Simulation summary

When ScTaO₄ (Pc) is calculated with SevenNet-l3i5 (machine-learned potential), the arithmetic mean of the Voigt and Reuss shear moduli is 66.08 GPa and the VRH-averaged elastic modulus E is 166.9 GPa.
When Sb substituting for S (site 1 of 2) in Pt3S2Se4 (P3m1) (1 in 8) is calculated with r2SCAN+D3(BJ), the substitution energy is 0.3 eV.
When the (11-20) surface of C2Si (P3m1) (5.9 Å film) is calculated with HSE03, the ionization potential (IP) is 5.4 eV.
We ran PET-OMat-S (machine-learned potential) on B incorporated on the C sublattice (BC) (site 3 of 5) in SiC (P3m1) (1 in 20) and found that its substitution energy is 2.1 eV.
We ran DFT (r2SCAN) on O substituting for N in BC2N (P2221) (under -0.8% of biaxial strain in the (010) plane, 1 in 8) and found that its cell spin magnetic moment is 0.969 μ_B and its largest local magnetic moment (spin contribution) is 0.174 μ_B.
We ran DFT-PBEsol on the (112̄0) surface plane of Ni₂AsI (P6̄m2) (5.6 Å film) and found that its computed bandgap is 0.0 eV.
We ran PBE+D3(BJ) on a neutral In vacancy in InAlN2 (R-3m) (under -0.5% of biaxial strain in the (0001) plane (on the ordered crystal's own axes), 28-atom cell) (remark: doubtful: the moment doesn't fit the electron count, so bands are partly filled on this k-mesh) and found that its cell spin magnetic moment is 0.665 μ_B and its largest local magnetic moment (spin contribution) is 0.044 μ_B.
When the (110) surface plane of NbN (I4₁md) (5.1 Å film) is calculated with DFT-PBE, the CBM depth below vacuum is 2.5 eV.
When vanadium incorporated on the Ge sublattice in KAlGeO₄ (P31c) (1 in 6) is calculated with DFT-PBEsol (remark: doubtful), the substitution energy is -1.2 eV.
We ran PW91 on Al₃As₂Sb (Imm2) and found that its computed minimum direct energy gap is 1.172 eV.
When the (112̄0) surface plane of ZnSiP₂ (R3m) (5.7 Å film) is calculated with DFT-PBE, the DOS within ~0.2 eV of E_F is 0.355 states/eV per atom.
We ran GFN1-xTB (tight binding) on SnSi₅Ge₅C (Pm) and found that its DOS within ~0.4 eV of E_F is 0.147 states/eV per atom.
We ran DFT-PBEsol on MgCd₃O₄ (Pm3̄m) and found that its E_f is -1.4 eV/atom.
When Ni3Al4 (C2/m) is calculated with vdW-DF2 (remark: doubtful: it includes the strain energy of another functional's geometry), the E_f is -0.4 eV/atom.
When the (010) surface plane of NaLiGa₈ (C2/m) (8.4 Å film) is calculated with r2SCAN+D3(BJ)-ATM (remark: doubtful: it includes the strain energy of another functional's geometry), the surface energy per unit area is 0.8 J m-2.
We ran DFT-PBEsol on ScTaN₂ (P6₃/mmc) and found that its DOS within ~0.4 eV of E_F is 0.045 states/eV per atom.